F3O3Sb2 [R32, no. 155] by r2SCAN+rVV10 => elastic shear modulus 44 GPa, modulus of elasticity 100 GPa
Sc6HfTa2C6N3 [P-31m], gap: HSE06, wavelength: 248, period: 100, width: 27, height: 150 by Meep, on r2SCAN => wire-grid polarizer extinction ratio at 248 nm 44.6 dB, WGP transmission T (λ = 248 nm) 50 %
Ga12P6Rb4Sb4Zn [I-43m, no. 217] by r2SCAN => magnetic moment per atom 0.00 μ_B/atom
Mo2O8WZn2 [Cmc21, no. 36] by r2SCAN => formation energy -2.00 eV/atom
ordered In0.5Ga0.5P [Pna21, no. 33] by r2SCAN => elastic shear modulus 44 GPa, modulus of elasticity 110 GPa
C3Nb2Zr [I4/mmm, no. 139] by r2SCAN => formation energy -0.75 eV/atom
HfSnO4 [Cmmm], (100) surface by r2SCAN => ionization potential (IP) 7.65 eV
(310)-oriented BeCd4Te5 surface [I-4, no. 82] by r2SCAN+rVV10 => surface energy 0.50 J/m²